{"compound": "niobium triselenide", "space_group": "P2_1/m, no. 11", "method": "r²SCAN+rVV10", "elastic constant C11 [GPa]": 183, "elastic constant C12 [GPa]": 25.9, "elastic constant C13 [GPa]": 17.1, "elastic constant C22 [GPa]": 170, "elastic constant C23 [GPa]": 21.0, "elastic constant C33 [GPa]": 64.5}
{"compound": "ZnBa2S3", "space_group": "Pnma, no. 62", "method": "r²SCAN+rVV10", "elastic constant C44 [GPa]": 28.1, "elastic constant C55 [GPa]": 30.3, "elastic constant C66 [GPa]": 36.1}
{"compound": "Mn6V5Ta", "space_group": "Cmmm, no. 65", "method": "DFT-r2SCAN", "elastic constant C44 [GPa]": 77.1, "elastic constant C55 [GPa]": 79.2, "elastic constant C66 [GPa]": 68.9}
{"compound": "VHfMg2O6", "space_group": "P1, no. 1", "method": "r²SCAN+U", "elastic constant C45 [GPa]": 4.6, "elastic constant C46 [GPa]": -0.4, "elastic constant C56 [GPa]": 7.5}